Compound; Case; Method; Remark; r_min(Mg–C) measured from the solute [Å]; r_min(Mg–Si) measured from the solute [Å]; r_min(Mg–Co) measured from the solute [Å]; QTAIM charge of the Mg solute [e]; Site volume of the Mg solute from Voronoi tessellation [Å³]
Co-site Mg at the Si-terminated CoSi2(111)–BLG coincidence interface; lowest-energy configuration, one solute atom per 1.10 nm² of interface, 3:7 surface-cell coincidence, in-plane rotation of 10.9°, in-plane strains of 0.1% and 0.1% in the graphene; r²SCAN+rVV10; an idealized interface, with no sites tried inside the graphene; 2.40; 2.62; 2.82; 1.63; 17.2